Simulation summary

DFT-LDA predicts that Ga/Y co-substituted wurtzite AlN with cation-site fractions of 12.5% Ga and 12.5% Y (zero external stress, random alloy modelled by one Al₃₆Ga₆Y₆N₄₈ SQS) has a static k value perpendicular to the c-axis at fixed strain of 9.40 and an ε_33^S (static) of 11.27.

r²SCAN ΔSCF on HSE06 geometries gives an O atom (bonded to 1 Si at 1.64 Å and 2 Hf at 2.07 to 2.31 Å; 1.4 Å into the amorphous HfO2 from the SiO2/HfO2 interface nearest the channel's upper face) in a stack of Al-doped HfO2/SiO2 on Si(001) (remark: atoms' shifts narrowly missed their lab check; one small model of the interface; includes this model's interface dipole) a ΔE_B(O 1s) relative to the average inside the amorphous SiO₂ on the upper channel face of -0.21 eV.

HSE06 on r²SCAN geometries gives an O atom (neighbours In at 2.04 Å (which has 6 O), In at 2.05 Å (5 O), In at 2.09 Å (5 O); 2.89 Å from the defect) at an O vacancy holding one H (charge +1; as H on metal; the missing O was bonded to 4 In; nearest metals In at 1.8 Å, In at 2.6 Å, In at 2.6 Å, In at 3.6 Å and In at 3.6 Å) in amorphous In₂O₃ (remark: such values missed their lab check; a learned potential made the glass; includes a lasting rearrangement of the glass) a ¹⁷O quadrupole coupling constant (C_Q) of 4.95 MHz and an asymmetry parameter η of the electric field gradient tensor of 0.28.

r2SCAN meta-GGA predicts that B at the coincidence interface of Rh(111) with β-Si3N4(0001) (one solute atom per 1.56 nm², matched at 25:3 surface cells, rotated by 30°, Si3N4 strained by 2% and 2%) (remark: this method missed its lab check; an idealized interface, with no sites tried inside the Si3N4; the host has moments that may be an artifact; may not be fully relaxed) has a solute-induced change in the work of separation per solute atom in the Rice-Wang model, solute on the Rh side after fracture (negative = embrittling) of 0.52 eV and a work of separation with solute minus that without, per area (solute on the Rh side of the fracture) of 0.05 J/m2.

transition-state theory on optB88-vdW//r²SCAN+rVV10 gives the reaction [S]* + Mo(NMe2)4 → NMe2* + [S]Mo(NMe2)3* (Mo(NMe2)4 = tetrakis(dimethylamido)molybdenum) at a full inhibitor layer of butanethiol (bound by BuSH → C4H9* + S* + ½ H2; 2.7 per nm²) on bare W(110) (1.48 nm² cell, gas at 10 Pa) (remark: not checked against measurements; from a constrained structure, not a true saddle; the product can fall back, so it assumes a further step that takes 1 s; the top may be a constrained point on the way into the layer; with estimated vibrations) a log10 of the net turnover frequency in s⁻¹ at 150 °C, neglecting competing reactions of -5.4, a log10 of the net turnover frequency in s⁻¹ at 250 °C, neglecting competing reactions of -7.8 and a log10 of the net turnover frequency in s⁻¹ at 350 °C, neglecting competing reactions of -9.4.

CCSD(T)//PBE0-D3(BJ) predicts that the gas-phase reaction CH3C(CH2)OH → CH2C(CH2)OH + H (remark: not checked against measurements) has a heat of reaction, ΔH, at 298 K of 377.9 kJ/mol.

ωB97M-V//r²SCAN+rVV10 predicts that the reaction GaCl2* + F* + HCl(g) → GaCl3* + HF(g) at a top Ga atom (originally bonded to 3 F and 2 O) on fluorinated β-Ga2O3(010), with 11.6 F per nm² (1.37 nm² cell) (remark: not checked against measurements; a state may be metastable; the surface is metastable, as it has a lower form) has a ΔE_uptake of the ligand of 0.56 eV.

r²SCAN-D4//ωB97X-D3(BJ) predicts that the gas-phase dissociative electron attachment e⁻ + Ti(NH2)(NMe2)2 → Ti(NH2)(NMe2)⁻ + NMe2 (remark: not checked against measurements) has a thermodynamic threshold (T = 0 K) of 3.22 eV.